First-principles data

r²SCAN run on Cr3Rh7 (001) [C2/m, No. 12] finished: surface energy = 2.54 J/m²
r²SCAN run on calcium ferrate(VI) [I41/a, No. 88], (101) surface finished: surface energy = 0.93 J/m²
GGA-PBEsol run on Zr2Ge (112) [I4/mcm, No. 140] finished: surface energy = 2.04 J/m²
r²SCAN+rVV10 run on CsBrF4 [Immm], (100) surface finished: surface energy = 0.18 J/m²
r²SCAN run on YGa2 (11-20) [P6/mmm, No. 191] finished: surface energy = 1.40 J/m²
r²SCAN run on CdInSbTe [Pmn21], (010) surface finished: surface energy = 0.25 J/m²
r²SCAN run on scandium oxysulfide (21-30) [P63/mmc, No. 194] finished: surface energy = 1.14 J/m²
r²SCAN run on WMo (130) [Cmmm, No. 65] finished: surface energy = 3.57 J/m²
r²SCAN run on La5Au2 (11-3) [C2/c, No. 15] (remark: perhaps lowered by a distortion) finished: surface energy = 0.85 J/m²
r²SCAN+rVV10 run on Ba4P2O (111) [Cmce, No. 64] finished: surface energy = 0.62 J/m²
r²SCAN run on Ca3SnH2 (350) [Cmcm, No. 63] finished: surface energy = 0.79 J/m²
r²SCAN+rVV10 run on MgCdGe2P4 (100) [I-4, No. 82] finished: surface energy = 1.01 J/m²